* Si at the Cu/TiN coincidence phase boundary with (111) planes facing each other and Ti-terminated TiN, one solute per 0.66 nm² of interface, lattice-matched at 4:3 surface cells with a 30° twist, mismatch strain of -2.4% and -2.4% taken up by TiN: r²SCAN (remark: this method missed its lab check; an idealized interface, with no sites tried inside the TiN; the conductor would break within itself first) change in ideal work of separation per segregant atom, Rice-Wang thermodynamic model, segregant on the TiN fracture surface (negative if embrittling) 0.57 eV, shift in the work of separation per unit interface area due to segregation, for cleavage leaving the solute on TiN 0.14 J m⁻²